Calculated properties

At the HSE level, a vacant zinc site in zinc-blende ZnSe (F4̄3m) (remark: the host may rearrange around v_Zn(+1)) shows a M_tot (q = +1) of 1 Bohr magnetons. At the HSE level, the vacancy–carbon complex (Va_O–C_Si) in α-quartz silicon dioxide (remark: some electrons of C_Si–v_O(-3) may be the host's own; C_Si–v_O(-3) may not be converged) shows a M_tot (q = -3) of 1 Bohr magnetons. According to HSE, the chlorine–calcium complex (Cl_O–Ca_Zr) in monoclinic zirconium oxide (remark: the host may rearrange around Ca_Zr–Cl_O(+2); a lower state of Ca_Zr–Cl_O(+2) may be missing) has a M_tot (q = +2) of 1 Bohr magnetons. According to HSE, C on P's site next to a vacancy of In in zinc-blende InP (F-43m) (remark: C_P–v_In(+1) can rearrange into a lower defect; C_P–v_In can rearrange into a lower defect) has a M_tot (q = +1) of 1 Bohr magnetons. According to HSE, substitutional silicon on the indium site in c-indium sesquioxide has a M_tot (q = +1) of 0 Bohr magnetons. According to HSE, the vacancy–fluorine complex (Va_Al–F_O) in α-aluminium oxide (R3̄c) (remark: the host may rearrange around F_O–v_Al(+1)) has a M_tot (q = +1) of 1 Bohr magnetons. According to HSE, the potassium–gallium complex (K_Sn–Ga_Sn) in alpha-stannous oxide has a M_tot (q = 0) of 0 Bohr magnetons and a M_tot (q = -2) of 0 Bohr magnetons. At the HSE level, the titanium–magnesium complex (Ti_Si–Mg_Si) in beta-silicon nitride (P6₃/m) shows a M_tot (q = 0) of 0 Bohr magnetons, a M_tot (q = -1) of 1 Bohr magnetons and a M_tot (q = -2) of 0 Bohr magnetons.